Computed values

When the silicon nitride wet-etch step in which aqueous HF with H$_3$PO$_4$ breaks the Si-N bond of the model cluster Si(OH)$_3$-NHSiH$_3$ (explicit solvation by 3 extra waters, 1 molar etchant in preassociated form, associative channel) is calculated with ωB97M-V/SMD//B3LYP-D4 (remark: this method missed its lab check), the Gibbs energy of the intermediate relative to the separated reactants (adduct, 25 °C) is -19.5 kJ/mol.

We ran ωB97M-V/C-PCM//B3LYP-D4 on H$_3$PO$_4$-mediated Si–O bond scission in the SiO$_2$ model cluster Si(OSiH$_3$)$_2$Cl-OSiH$_3$ in water (3 additional explicit water molecules, 1 M etchant, associative mechanism) (remark: this method missed its lab check) and found that its Gibbs energy of the intermediate relative to the separated reactants (adduct, 25 °C) is 36.5 kJ/mol.

When the aqueous Si(OH)$_3$-SiH$_3$ + H2O reaction assisted by H$_3$PO$_4$ (Si–Si cleavage in a cluster model of silicon) (3 additional explicit water molecules, 1 M etchant, associative mechanism) is calculated with ωB97M-V/C-PCM//B3LYP-D4 (remark: this method missed its lab check), the Gibbs energy of the intermediate relative to the separated reactants (adduct, 25 °C) is 63.6 kJ/mol.

We ran PBE0-D3(BJ)/SMD//B3LYP-D4 on the Ge-O hydrolysis step in acidic wet etching of SiGe (modeled by the Ge(SiH$_3$)$_3$-OH cluster) with aqueous H$_3$O⁺ (3 additional explicit water molecules, 1 M etchant, associative mechanism) (remark: this method missed its lab check; a structure keeps a stray imaginary mode) and found that its Gibbs energy of the intermediate relative to the separated reactants (adduct, 25 °C) is 23.4 kJ/mol.